Calculated properties

formula, space group, method, result
rhombohedral ordered Mg0.5Cd0.5S0.75Se0.25, No. 160, DFT (PBEsol), vt (polycrystal) 2.123 km s⁻¹; θD from elastic constants 245.1 K
Sc3CuSiSe7, P63, DFT (PBEsol), formation energy per atom -1.1 eV/atom